First-principles data

HSE06 predicts that monoclinic In₃AlGaPAs₄ [C2] has a ΔE_f of -0.42 eV per atom. r²SCAN gives rhombohedral RhCo₂NiAl₄ [R3̄m] a lattice parameter along the a axis of 4.088 angstrom and a unit-cell edge length c of 20.07 angstrom. WC gives the (110) surface of Mg3PtAu2 [P4/mmm] (4.5 Å film) (remark: doubtful: it includes the strain energy of another functional's geometry) a specific surface energy of 1.30 J m-2. TPSS predicts that Hf2As [P4/nmm] has a cell volume per atom of 19.0 Å3/atom.